DFT results

Cu3RhF8 [P1]; r2SCAN+U; magnetic moment per atom: 0.17 μ_B/atom
Ba3Pd2Bi7 [No. 65]; r2SCAN+rVV10; NN Pd–Bi separation: 2.77 angstrom; NN Ba–Bi separation: 3.58 angstrom
Rh3Ir2Cu [P4/mmm], 193Ir Mössbauer spectrum; DFT (r2SCAN); isomer shift (IS) at the Ir site relative to Ir metal: 0.56 mm/s
filled β-cristobalite-type CsTaN2; r2SCAN + SOC; SOC-induced valence-band spin splitting: 0.00 meV; α (VB spin splitting): 0.00 eV Å; conduction band spin-splitting energy: 0.00 meV; spin-splitting strength α in the conduction band: 0.00 eV Å